r2SCAN+rVV10 shifted to the HSE06 gap gives Ag3Bi3ZrSe8 (silver bismuth zirconium selenide) (R-3m, no. 166) a refractive index at 589 nm (across c) of 6.14 and a refractive index at 589 nm (along c) of 4.93.